1. Ra3SnSi3Se [C2/m]: r²SCAN+rVV10 total magnetic moment per atom 0.00 μ_B/atom
2. GaGeMo [#178]: DFT (r2SCAN) total magnetic moment per atom 0.00 μ_B/atom
3. ordered Bi2Te0.5S2.5 [#10]: r²SCAN+rVV10 total magnetic moment per atom 0.00 μ_B/atom
4. BiCaO6VZn [#40]: DFT (r2SCAN) total magnetic moment per atom 0.00 μ_B/atom